oxygen interstitial close to the amorphous HfO<sub>2</sub>/amorphous In<sub>2</sub>O<sub>3</sub> interface, in a-HfO<sub>2</sub> 2.4 Å from interface 1, nearest neighbours 1 Hf + 2 O when q = +2, 2 Hf + 2 In when q = -2; DFT (r2SCAN) (remark: one site in one model; the glass itself may hold the carrier; the defect moves or rebonds away from this site; the same calculation in HSE06 missed its lab check); Fermi level above the amorphous In<sub>2</sub>O<sub>3</sub> VBM at which charge states +1 and 0 have equal formation energy: 0.15 eV; Fermi level above the amorphous In<sub>2</sub>O<sub>3</sub> VBM at which charge states 0 and -2 have equal formation energy: 0.69 eV